DFT results

zinc-blende gallium arsenide, Ga–Ga complex (Ga_As–Ga_As), charge state 0, S = 1, approximately Cs symmetry
functional: DFT-HSE06
remark: the ground state is unsure
total net spin on arsenic atoms: 0.73 electrons
total net spin on gallium atoms: 1.27 electrons

wurtzite GaN (P63mc), As on N's site next to Ca on Ga's site, charge 0, spin 1/2, about C3v symmetry
functional: PBEsol on HSE06 geometries
total net spin on arsenic atoms: 0.49 electrons
total net spin on calcium atoms: 0.08 electrons
total net spin on gallium atoms: 0.06 electrons
total net spin on nitrogen atoms: 0.37 electrons